{"compound": "gaseous Ni(dmamp)2⁺", "system": "doublet, cation of: bis(1-dimethylamino-2-methyl-2-propoxo)nickel", "method": "ωB97X-D3(BJ)", "Hirshfeld charge on the Ni atom [e]": 0.36, "Hirshfeld charge on each 1-dimethylamino-2-methyl-2-propoxo ligand [e]": 0.32, "Hirshfeld spin population on the Ni atom": 0.69, "Hirshfeld spin population on each 1-dimethylamino-2-methyl-2-propoxo ligand": 0.16}
{"compound": "gaseous Ni(C2H4)⁺", "system": "doublet, cation of: (ethylene)nickel", "method": "ωB97X-D3(BJ)", "Hirshfeld charge on the Ni atom [e]": 0.65, "Hirshfeld charge on the ethylene ligand [e]": 0.35, "Hirshfeld spin population on the Ni atom": 0.99, "Hirshfeld spin population on the ethylene ligand": 0.01}
{"compound": "gaseous Ni(MeCp)⁻", "system": "triplet, anion of: (methylcyclopentadienyl)nickel", "method": "ωB97X-D3(BJ)", "remark": "a ground state's spin is unsure", "Hirshfeld charge on the Ni atom [e]": -0.38, "Hirshfeld charge on the methylcyclopentadienyl ligand [e]": -0.62, "Hirshfeld spin population on the Ni atom": 1.81, "Hirshfeld spin population on the methylcyclopentadienyl ligand": 0.19}
{"compound": "gaseous NiClBr⁻", "system": "doublet, anion of: bromochloronickel", "method": "ωB97X-D3(BJ)", "Hirshfeld charge on the Ni atom [e]": -0.08, "Hirshfeld charge on the Cl atom [e]": -0.46, "Hirshfeld charge on the Br atom [e]": -0.46, "Hirshfeld spin population on the Ni atom": 0.95, "Hirshfeld spin population on the Cl atom": 0.03, "Hirshfeld spin population on the Br atom": 0.02}
{"compound": "gaseous Ni(O2CH)2⁺", "system": "doublet, cation of: bis(formato)nickel", "method": "ωB97X-D3(BJ)", "Hirshfeld charge on the Ni atom [e]": 0.73, "Hirshfeld charge on each formato ligand [e]": 0.13, "Hirshfeld spin population on the Ni atom": 1.13, "Hirshfeld spin population on each formato ligand": -0.06}
{"compound": "gaseous Ni(allyl)⁺", "system": "singlet, cation of: (allyl)nickel", "method": "ωB97X-D3(BJ)", "Hirshfeld charge on the Ni atom [e]": 0.53, "Hirshfeld charge on the allyl ligand [e]": 0.46}
{"compound": "gaseous Ni(PF3)", "system": "name: (trifluorophosphine)nickel", "method": "ωB97X-D3(BJ)", "Hirshfeld charge on the Ni atom [e]": 0.04, "Hirshfeld charge on the trifluorophosphine ligand [e]": -0.04}
{"compound": "gaseous Ni(CO)3(NMe3)⁺", "system": "doublet, cation of: tricarbonyl(trimethylamine)nickel", "method": "ωB97X-D3(BJ)", "Hirshfeld charge on the Ni atom [e]": 0.12, "Hirshfeld charge on each carbonyl ligand [e]": 0.16, "Hirshfeld charge on the trimethylamine ligand [e]": 0.37, "Hirshfeld spin population on the Ni atom": 0.90, "Hirshfeld spin population on each carbonyl ligand": 0.01, "Hirshfeld spin population on the trimethylamine ligand": 0.05}
{"compound": "gaseous Ni(PF3)3⁺", "system": "doublet, cation of: tris(trifluorophosphine)nickel", "method": "ωB97X-D3(BJ)", "Hirshfeld charge on the Ni atom [e]": 0.06, "least positive Hirshfeld charge on one trifluorophosphine ligand [e]": 0.29, "most positive Hirshfeld charge on one trifluorophosphine ligand [e]": 0.33, "Hirshfeld spin population on the Ni atom": 0.87, "Hirshfeld spin population on each trifluorophosphine ligand": 0.04}
{"compound": "gaseous NiHBr⁻", "system": "doublet, anion of: bromohydridonickel", "method": "ωB97X-D3(BJ)", "Hirshfeld charge on the Ni atom [e]": -0.24, "Hirshfeld charge on the H atom [e]": -0.24, "Hirshfeld charge on the Br atom [e]": -0.52, "Hirshfeld spin population on the Ni atom": 1.01, "Hirshfeld spin population on the H atom": -0.01, "Hirshfeld spin population on the Br atom": 0.00}
{"compound": "gaseous Ni(OH)2⁺", "system": "quartet, cation of: dihydroxonickel", "method": "ωB97X-D3(BJ)", "Hirshfeld charge on the Ni atom [e]": 0.80, "Hirshfeld charge on each hydroxo ligand [e]": 0.10, "Hirshfeld spin population on the Ni atom": 1.83, "Hirshfeld spin population on each hydroxo ligand": 0.59}
{"compound": "gaseous Ni(O)H⁺", "system": "triplet, rearranged, cation of: hydridooxonickel", "method": "ωB97X-D3(BJ)", "Hirshfeld charge on the Ni atom [e]": 0.97, "Hirshfeld charge on the O atom [e]": -0.20, "Hirshfeld charge on the H atom [e]": 0.23, "Hirshfeld spin population on the Ni atom": 1.53, "Hirshfeld spin population on the O atom": 0.45, "Hirshfeld spin population on the H atom": 0.02}
{"compound": "gaseous Ni(CO)3(NH3)", "system": "name: amminetricarbonylnickel", "method": "ωB97X-D3(BJ)", "Hirshfeld charge on the Ni atom [e]": -0.07, "Hirshfeld charge on each carbonyl ligand [e]": -0.06, "Hirshfeld charge on the ammine ligand [e]": 0.24}
{"compound": "gaseous Ni(OH)⁺", "system": "triplet, cation of: hydroxonickel", "method": "ωB97X-D3(BJ)", "Hirshfeld charge on the Ni atom [e]": 0.97, "Hirshfeld charge on the hydroxo ligand [e]": 0.03, "Hirshfeld spin population on the Ni atom": 1.53, "Hirshfeld spin population on the hydroxo ligand": 0.47}